PBEsol predicts that Ni3SnN (Pm-3m) (+3% biaxial strain in the (111) plane) has an average volume per atom of 12 Å^3/atom.

r2SCAN+SOC predicts that cubic ordered NaBa$_{0.25}$Sr$_{0.75}$As (P$\bar{4}$3m, cubic) has a conduction-band effective mass of 0.21 m_0.

RPA@r2SCAN gives tetragonal ordered W$_{0.5}$Mo$_{0.5}$Ru (P4/mmm, tetragonal) an enthalpy of formation of 0.1 eV per atom.

In experiments on Ba3P2O8 (R-3m), the refractive index is 1.645 (at 589 nm, greatest principal value). HSE06+BSE gives rhombohedral Ba$_3$P$_2$O$_8$ (R$\bar{3}$m, rhombohedral) an E$_b$ (lowest direct exciton) of 0.814 eV and a RI at 589 nm (incl. excitons) of 1.859.

r2SCAN predicts that KCu2BiCl6 (R-3) has a conduction-band effective mass of 0.78 m_0.

SevenNet-0 (machine-learned potential) gives hexagonal Mg$_3$BaSe$_4$ (P6$_3$/mmc, hexagonal) an enthalpy of formation of -1.4 eV per atom.

PBEsol predicts that CsBaCl3 (P4/mbm) has a conduction-band effective mass of 0.43 m_0.

PBEsol gives monoclinic InB$_3$P$_2$Sb$_2$ (C2, monoclinic) an average volume per atom of 17 Å^3/atom.

SCAN+rVV10 gives tetragonal GaZn$_3$La (I4mm, tetragonal) an average volume per atom of 19 Å^3/atom.

vdW-DF-cx gives trigonal Sn$_3$HfSe$_8$ (P$\bar{3}$m1, trigonal) (remark: doubtful: it includes the strain energy of another functional's geometry) an alloy formation enthalpy from the P$\bar{3}$m1 parent compounds SnSe$_2$ and HfSe$_2$ of 44.57 meV atom⁻¹.

PBEsol gives SrCa3Sb8 (Cm) an electronic density of states near the Fermi level (within about 0.4 eV) of 0.321 states/eV per atom, a G$_H$ of 22.00 GPa, an isotropic Young's modulus in the Voigt–Reuss–Hill (VRH) scheme of 54.90 GPa, a frequency of the highest optical mode at Γ in the computed cell of 190.8 cm^-1, an alloy formation enthalpy from the P21/m parent compounds SrSb$_2$ and CaSb$_2$ of 6.692 meV atom⁻¹ and a Voigt-Reuss-Hill Poisson ratio ν$_{VRH}$ of 0.248.

PBEsol gives monoclinic Cs$_5$FrH$_2$F$_4$ (C2/m, monoclinic) an average ε$_∞$ of 2.705 and a n$_{avg}$ (long-wavelength limit, mean over directions) of 1.645.

HSE06 gives monoclinic ordered Ba$_{1.5}$SrCa$_{0.5}$SiCl$_2$ (C2, monoclinic) an enthalpy of formation of -1.5 eV per atom.

PET-MAD-S 1.6 (machine-learned potential) gives monoclinic PtNb$_5$ (C2/m, monoclinic) a lowest optical-branch frequency at the BZ center (negative for an imaginary mode) of 91.18 cm^-1.

TPSS gives trigonal ZnHg$_2$Mg$_3$S$_6$ (P3m1, trigonal) a theoretical minimum direct band gap of 0.782 eV.

PET-OMAD-S+D3(BJ) (machine-learned potential) predicts that cubic PbRhHfLi (F$\bar{4}$3m, cubic) has an enthalpy of formation of -0.5 eV per atom.